Computed values

Task: estimate the r²SCAN result for Al_Si near the nitrided SiO2/4H-SiC(11-20) heterointerface (2.1 Å on the 4H-SiC side of interface 1) (remark: one site in one model; the same calculation in HSE06 missed its lab check).
Answer: thermodynamic transition level ε(0/-1) relative to the 4H-SiC valence band maximum 0.08 eV

Q: What does HISS give for an extra carbon atom in an interstitial position near the Al2O3/SiC(0001) boundary (4H polytype) (Al2O3/4H-SiC(0001) Si-face interface 1, 3.1 Å into the amorphous Al2O3, neighbours 1 Al, 2 O at q = +2 and 4 Al at q = -4) (remark: one site in one model; includes a wider rearrangement of the stack; the defect moves or rebonds away from this site; its depth differs with its charge; the same calculation in HSE06 missed its lab check)?
A: The thermodynamic transition level ε(0/-3) relative to the 4H-SiC valence band maximum is 2.03 eV.